crystal	space group	case	functional	remark	result
LuNbO4	P2/c	at 600 K	DFT (r2SCAN)	-	Λ_median of heat-carrying phonons 9.7 nm; v_median of heat-carrying phonons 2.8 km/s; median relaxation time τ of the heat carriers 3.0 ps
A15 Mo₃Sn	-	-	PBEsol + spin-orbit coupling	-	electron-phonon interaction constant λel-ph 0.44; relative contribution of the three lowest phonon branches to λ 14 %; superconducting critical temperature Tc 0.79 K; Tc (anisotropic) 0.85 K; Tc^McMillan 0.88 K; Allen–Dynes Tc 0.89 K
O6 Th1 Ti2	C2/c	at 600 K	DFT (r2SCAN)	-	Λ_median of heat-carrying phonons 15 nm; v_median of heat-carrying phonons 2.8 km/s; median relaxation time τ of the heat carriers 4.9 ps
Al3 Co3 Si1	R-3m	-	DFT (r2SCAN)	-	vibrational Helmholtz energy A_vib at 50 K 49 meV atom⁻¹; vibrational Helmholtz energy A_vib at 100 K 47 meV atom⁻¹; vibrational Helmholtz energy A_vib at 200 K 37 meV atom⁻¹; vibrational Helmholtz energy A_vib at 298 K 18 meV atom⁻¹; vibrational Helmholtz energy A_vib at 600 K -80 meV atom⁻¹; vibrational Helmholtz energy A_vib at 1000 K -269 meV atom⁻¹
Cl1 N1 Th1	P4/nmm	-	DFT (r2SCAN)	-	square root of the per-axis mean-square displacement (MSD) of Th at 298 K 0.066 Å; square root of the per-axis mean-square displacement (MSD) of N at 298 K 0.076 Å; square root of the per-axis mean-square displacement (MSD) of Cl at 298 K 0.112 Å
F2 O4 V3	Pmn2₁	-	PBEsol+U	-	static dielectric constant κ 22.1
Cr1 Cu2 S4	I-42m	-	r2SCAN + spin-orbit coupling	The undoped crystal's own electrons and holes change the coefficient by 10 μV/K or more up to 10¹⁹ per cm³ at 600 K and up to 10²⁰ at 900 K, and the second set's often at heavier doping and lower temperature too. Those values hang on the gap, and on giving electrons and holes the same relaxation time. r2SCAN usually makes a gap too narrow. HSE06 gives these bands a gap of 1.15 eV	intrinsic carrier concentration at room temperature 4.9e+16 cm^-3; intrinsic carrier concentration at 600 K 7e+18 cm^-3; intrinsic carrier concentration at 900 K 5.2e+19 cm^-3
Cr1 N1 O5 Ta2	Pmn2₁	-	r2SCAN+U and HSE06	-	static dielectric constant κ 32.8